Calculations on CaK8Se9 (P1) (two solute atoms near each other) with PBEsol (remark: doubtful) yield a pair binding energy (negative = bound) of 0.049 eV.
Calculations on C2Ge5PSi6Sn2 (Cm) (middle dopant pair) with HSE06 (remark: doubtful: it includes the strain energy of another functional's geometry) yield a pair binding energy (negative = bound) of 0.023 eV.
With HSE06, we obtain for WAu9Sn2 (R3) (far pair) (remark: doubtful: it includes the strain energy of another functional's geometry) a pair binding energy (negative = bound) of -0.567 eV.
With vdW-DF-C09, we obtain for Sr2In4O7N (Pma2) (middle pair) (remark: doubtful: it includes the strain energy of another functional's geometry) a pair binding energy (negative = bound) of -0.029 eV.
Calculations on Ir11PdTa4 (Amm2) (two solute atoms near each other) with HSE12s (remark: doubtful: it includes the strain energy of another functional's geometry) yield a pair binding energy (negative = bound) of -0.069 eV.
Calculations on Br16Ca3Ge3Na6Se2 (P1) (middle dopant pair) with BEEF-vdW (remark: doubtful: it includes the strain energy of another functional's geometry) yield a pair binding energy (negative = bound) of -1.523 eV.
With PBEsol, we obtain for Cu7IrAl8O16 (P2/m) (far pair) (remark: doubtful) a pair binding energy (negative = bound) of -0.181 eV.
With HSE06, we obtain for Ga6Hf6NiPd5 (P-6) (two solute atoms near each other) (remark: doubtful: it includes the strain energy of another functional's geometry) a pair binding energy (negative = bound) of -0.076 eV.
With r²SCAN, we obtain for C24Mo13Si2Ti13 (R3) (two solute atoms near each other) (remark: doubtful: the reference from which the result counts may be unsound) a pair binding energy (negative = bound) of -3.336 eV.
Calculations on Cl8FRe3 (P1) (two solute atoms near each other) with SevenNet-0 (machine-learned potential) (remark: doubtful: it includes the strain energy of another functional's geometry) yield a pair binding energy (negative = bound) of -0.505 eV.
Calculations on Mg3Pb12S10Se3Te2 (Cm) (middle dopant pair) with MACE-MPA-0 (machine-learned potential) yield a pair binding energy (negative = bound) of -0.049 eV.
Calculations on Na2ZrGe2SO6 (P-1) (middle pair) with rev-vdW-DF2 (remark: doubtful: it includes the strain energy of another functional's geometry) yield a pair binding energy (negative = bound) of -0.621 eV.
With OFR2, we obtain for CdGe4Mg7O16 (P2/m) (pair in the far arrangement) (remark: doubtful: it includes the strain energy of another functional's geometry) a pair binding energy (negative = bound) of 0.065 eV.
With PBEsol, we obtain for Ag2Cd4ClS7Tl2 (P1) (middle dopant pair) a pair binding energy (negative = bound) of -0.884 eV.
With HSE06, we obtain for Ag7Al4Hg (C2/m) (pair in the far arrangement) (remark: doubtful: it includes the strain energy of another functional's geometry) a pair binding energy (negative = bound) of 0.068 eV.
With HSE06, we obtain for Al7La4NiPd6Pt2 (Amm2) (middle dopant pair) (remark: doubtful: it includes the strain energy of another functional's geometry) a pair binding energy (negative = bound) of -0.087 eV.